Computed values

compound & case & functional & remark & result \\
\hline
gaseous HfCl4(OH2)⁻ & doublet, anion of: aquatetrachlorohafnium & ωB97X-D3(BJ) & - & highest chlorine atomic spin population (Hirshfeld) 0.06; Hirshfeld spin population on the aqua ligand 0.04 \\
gaseous ZrCl3(StBu)⁺ & doublet, cation of: (tert-butanethiolato)trichlorozirconium & ωB97X-D3(BJ) & - & highest chlorine atomic spin population (Hirshfeld) 0.01; Hirshfeld spin population on the tert-butanethiolato ligand 0.94 \\
gaseous SnCl3(NHMe)⁻ & doublet, anion of: trichloro(methylamido)tin & ωB97X-D3(BJ) & - & highest chlorine atomic spin population (Hirshfeld) 0.19; Hirshfeld spin population on the methylamido ligand 0.05 \\
gaseous GeCl3(NH2)⁻ & doublet, anion of: aminotrichlorogermane & ωB97X-D3(BJ) & - & highest chlorine atomic spin population (Hirshfeld) 0.20; Hirshfeld-integrated spin density on the amide (NH2) ligand 0.04 \\
gaseous SnCl3(OEt)⁻ & doublet, anion of: trichloro(ethoxo)tin & ωB97X-D3(BJ) & - & highest chlorine atomic spin population (Hirshfeld) 0.21; Hirshfeld spin population ρ$_s$(OEt) 0.04 \\
gaseous InCl2Br⁺ & doublet, cation of: bromodichloroindium & ωB97X-D3(BJ) & - & highest chlorine atomic spin population (Hirshfeld) 0.33; Hirshfeld N$_α$ − N$_β$ for the Br atom 0.67 \\
gaseous TaCl4(OAc)⁻ & doublet, anion of: (acetato)tetrachlorotantalum & ωB97X-D3(BJ) & - & highest chlorine atomic spin population (Hirshfeld) 0.06; Hirshfeld spin population on the acetato ligand 0.06 \\
gaseous ScCl3(OH2)⁺ & doublet, cation of: aquatrichloroscandium & ωB97X-D3(BJ) & - & highest chlorine atomic spin population (Hirshfeld) 0.50; Hirshfeld spin population on the aqua ligand 0.0 \\
gaseous TiCl3(OtBu)⁺ & doublet, cation of: (tert-butoxo)trichlorotitanium & ωB97X-D3(BJ) & the ion is at best metastable & highest chlorine atomic spin population (Hirshfeld) 0.02; tert-butoxo ligand spin population (Hirshfeld analysis) 0.95 \\
gaseous WCl5(NH2)⁺ & doublet, cation of: amidopentachlorotungsten & ωB97X-D3(BJ) & - & highest chlorine atomic spin population (Hirshfeld) 0.06; Hirshfeld-integrated spin density on the amide (NH2) ligand 0.90 \\
gaseous SnCl3(O2CH)⁻ & doublet, anion of: trichloro(formato)tin & ωB97X-D3(BJ) & - & highest chlorine atomic spin population (Hirshfeld) 0.21; Hirshfeld spin population on the formato ligand 0.04 \\
gaseous MoCl3(OMe)⁻ & quartet, anion of: trichloro(methoxo)molybdenum & ωB97X-D3(BJ) & - & highest chlorine atomic spin population (Hirshfeld) 0.14; Hirshfeld spin density on the methoxy group 0.11 \\
gaseous SiCl3(OMe)⁺ & doublet, cation of: trichloro(methoxy)silane & ωB97X-D3(BJ) & - & highest chlorine atomic spin population (Hirshfeld) 0.06; Hirshfeld spin density on the methoxy group 0.91 \\
gaseous SnCl3(NHtBu)⁻ & doublet, anion of: (tert-butylamido)trichlorotin & ωB97X-D3(BJ) & - & highest chlorine atomic spin population (Hirshfeld) 0.20; Hirshfeld spin population on the tert-butylamido ligand 0.05 \\
gaseous AlCl2(StBu)⁻ & doublet, anion of: (tert-butanethiolato)dichloroaluminium & ωB97X-D3(BJ) & - & highest chlorine atomic spin population (Hirshfeld) 0.08; Hirshfeld spin population on the tert-butanethiolato ligand 0.14 \\
gaseous NbCl4(NCO)⁻ & doublet, anion of: tetrachloro(isocyanato)niobium & ωB97X-D3(BJ) & - & highest chlorine atomic spin population (Hirshfeld) 0.06; Hirshfeld spin population on the isocyanato ligand 0.00 \\
gaseous InCl2(dmae)⁻ & doublet, anion of: dichloro(2-dimethylaminoethoxo)indium & ωB97X-D3(BJ) & - & highest chlorine atomic spin population (Hirshfeld) 0.14; Hirshfeld spin population on the 2-dimethylaminoethoxo ligand 0.11 \\
gaseous YCl3(CO)⁻ & doublet, anion of: carbonyltrichloroyttrium & ωB97X-D3(BJ) & - & highest chlorine atomic spin population (Hirshfeld) 0.02; Hirshfeld spin density on the CO ligand 0.69 \\
gaseous TaCl4(NEt2)⁻ & doublet, anion of: tetrachloro(diethylamido)tantalum & ωB97X-D3(BJ) & - & highest chlorine atomic spin population (Hirshfeld) 0.06; Hirshfeld ρ$_{spin}$(NEt2) 0.07 \\